Calculated properties

Within HSE, TeSe2 [P41212] is found to have an absorption edge at α = 10 μm⁻¹ of 1.698 eV, a reflectance R at λ = 589 nm of 43.75 %, an optical constant n at 589 nm of 4.463, an extinction coefficient at 589 nm of 1.376, an optical constant n at 193 nm of 0.984 and an extinction coefficient at 193 nm of 1.510.

Within DD-r2SCANH, SrZrTeO$_{6}$ [P312, no. 149] (at 9 GPa) is found to have an absorption edge at α = 10 μm⁻¹ of 7.263 eV, a reflectance R at λ = 589 nm of 7.864 %, an optical constant n at 589 nm of 1.780, an extinction coefficient at 589 nm of 0.000, an optical constant n at 193 nm of 2.048 and an extinction coefficient at 193 nm of 0.006.

RbKCdO$_{2}$ [I4mm, no. 107] (+1.5% biaxial strain in the (001) plane) was studied in r²SCAN, where its absorption edge at α = 10 μm⁻¹ equals 3.209 eV, its reflectance R at λ = 589 nm equals 11.01 %, its optical constant n at 589 nm equals 1.993, its extinction coefficient at 589 nm equals 0.003, its optical constant n at 193 nm equals 1.328 and its extinction coefficient at 193 nm equals 0.539.

Ruddlesden-Popper Ba2ZrO4 [I4/mmm] (+3% uniaxial strain along [001]) was studied in HSE, where its absorption edge at α = 10 μm⁻¹ equals 5.688 eV, its reflectance R at λ = 589 nm equals 10.62 %, its optical constant n at 589 nm equals 1.967, its extinction coefficient at 589 nm equals 0.000, its optical constant n at 193 nm equals 2.625 and its extinction coefficient at 193 nm equals 0.604.